Simulation summary

1. Na3Sc2O4F (R-3m): G0W0@r²SCAN minimum direct band gap E_g (G0W0 on r2SCAN) 7.61 eV, offset of the smallest direct gap above the band gap in G0W0 starting from r2SCAN 0.50 eV